Computed values

According to rev-vdW-DF2//r2SCAN+rVV10, NEt3 adsorbed on β-Si3N4(0001) with 6.0 NH2 and 6.0 NH per nm² (intact molecule, surface coverage 0.67 nm^-2) (remark: not checked against measurements) has an adsorption energy (negative if bound) of -0.47 eV. According to rev-vdW-DF2, octafluorocyclobutane adsorbed on TiN(111), with a full layer of NH in the places of the next N (coverage 1.08 per nm², intact) (remark: not checked against measurements; an idealized termination) has an adsorption energy (negative if bound) of -0.28 eV.